crystal, case, theory, remark, result
Al-substituted polar orthorhombic Hf₀.₅Zr₀.₅O₂ with Al on 6.25% of cation sites and 1.56% of the O sites vacant to compensate it, "(111) film at -2% biaxial strain, one quasi-random Hf15Zr15Al2O63 cell, single domain, axis 1 the long one and 3 along the polarization as counted from fluorite", r2SCAN, not checked against measurements; the polar phase is strongly distorted, e33 -0.96 C/m2; e31 -0.32 C/m2; e32 -1.56 C/m2; e15 0.01 C/m2; e24 2.53 C/m2
"La,Nb-codoped polar orthorhombic ZrO₂ (Pca2₁) with 6.25% La and 6.25% Nb on the cation sites", "stress-free, one quasi-random Zr28La2Nb2O64 cell, single domain, axis 1 the long one and 3 along the polarization as counted from fluorite", HSE06, not checked against measurements, e33 -1.69 C/m2; e31 -2.66 C/m2; e32 -1.93 C/m2; e15 -0.40 C/m2; e24 0.70 C/m2
Ce-alloyed polar Pca2₁ Hf₀.₅Zr₀.₅O₂ with Ce on 6.25% of cation sites, "(111) film at +2% biaxial strain, one quasi-random Hf15Zr15Ce2O64 cell, single domain, axis 1 the long one and 3 along the polarization as counted from fluorite", r2SCAN, not checked against measurements, e33 -1.52 C/m2; e31 -2.99 C/m2; e32 -1.99 C/m2; e15 -0.48 C/m2; e24 0.66 C/m2
wurtzite-type GaN with strontium substituted on 8.33% and silicon on 8.33% of the cation sites, "stress-free, one quasi-random Ga40Sr4Si4N48 cell, single domain", LDA, not checked against measurements, "e33 1.02 C/m2; e31 -0.36 C/m2; e15 -0.37 C/m2; effective piezoelectric stress coefficient e31,f of a clamped film -0.69 C/m2"
wurtzite Zn0.67Mg0.33O with Zr on 2.08% of the cation sites and compensating vacancies on 2.08% of the cation sites, "stress-free, one quasi-random Zn30Mg16ZrO48 cell, single domain", LDA, not checked against measurements, "e33 1.86 C/m2; e31 -0.61 C/m2; e15 -0.43 C/m2; effective piezoelectric stress coefficient e31,f of a clamped film -1.99 C/m2"
Y-substituted polar orthorhombic ZrO₂ with Y on 12.5% of cation sites and 3.12% of the O sites vacant to compensate it, "(111) film at 0% biaxial strain, one quasi-random Zr28Y4O62 cell, single domain, axis 1 the long one and 3 along the polarization as counted from fluorite", PBEsol, not checked against measurements; a more distorted form of the stress-free polar phase is lower, e33 -0.87 C/m2; e31 -0.25 C/m2; e32 -1.09 C/m2; e15 0.03 C/m2; e24 0.82 C/m2
wurtzite AlN with Sc on 16.7% of the cation sites, "stress-free, one quasi-random Al40Sc8N48 cell, single domain", HSE06, -, "e33 2.01 C/m2; e31 -0.69 C/m2; e15 -0.28 C/m2; effective piezoelectric stress coefficient e31,f of a clamped film -1.58 C/m2"
"polar orthorhombic (Pca21) Hf0.5Zr0.5O2 with La on 6.25% of the cation sites, Sc on 6.25% of the cation sites and compensating vacancies on 3.12% of the O sites", "stress-free, one quasi-random Hf14Zr14La2Sc2O62 cell, single domain, axis 1 the long one and 3 along the polarization as counted from fluorite", HSE06, not checked against measurements; the polar phase is strongly distorted, e33 -0.54 C/m2; e31 -0.23 C/m2; e32 -0.86 C/m2; e15 0.14 C/m2; e24 0.71 C/m2